Calculated properties

## BaC2MnO6 (space group R-3c)
r2SCAN results
volume: 13 Å³ per atom